| Formula | System | Theory | Remark | ΔE for filling V_O with ½Cl2 (q = 0 → +1, EF = E_CBM, negative if favorable) [eV] | ΔE for filling V_O with ½Cl2 (q = +2 → +1, EF = E_CBM, negative if favorable) [eV] |
|---|---|---|---|---|---|
| Cl on O's site in amorphous InGaZnO4 (cooled at 270 K/ps) | at an O site originally bonded to Zn at 1.87 Å, Zn at 1.98 Å, In at 2.08 Å, In at 2.22 Å | HISS | a learned potential made the glass; not checked against measurements; one site in one model; includes a lasting rearrangement of the glass | -2.68 | -4.16 |